Task: estimate the r2SCAN result for Mo5Si2N8 (space group R3m).
Answer: E_form -0.72 eV per atom

Task: estimate the HSE06 result for Mg4Ni2GeO8 (space group I4/mmm).
Answer: calculated smallest direct band-gap energy E_g,dir 5.29 eV and theoretical density 4.72 g/cc

Q: What does HSE06 give for ordered Ba0.8Ca0.2O (space group R-3m)?
A: The calculated smallest direct band-gap energy E_g,dir is 3.46 eV.

Task: estimate the r2SCAN+U result for MnGeO4 (space group Cmmm).
Answer: site magnetic moment (max.) 2.57 μB, μ_0M_s 0.00 T and energy gain of the FM state over the most stable alternative spin configuration -7 meV per magnetic atom

Q: What does HSE06 give for NaScO2 (space group Fd-3m)?
A: The calculated smallest direct band-gap energy E_g,dir is 5.38 eV, the theoretical density is 3.61 g/cc and the energy above the lowest-energy combination of other phases is 16 meV per atom.

Task: estimate the PBE result for Ta2BAs (space group P63/mmc).
Answer: E_form -0.64 eV per atom

Task: estimate the r2SCAN+rVV10 result for RbBaBi intermetallic (space group P63/mmc).
Answer: theoretical density 5.77 g/cc and cohesive energy E_c 2.80 eV per atom

Q: What does r2SCAN give for nickel digermanide (space group Cmce)?
A: The volume is 14.8 Å3/atom.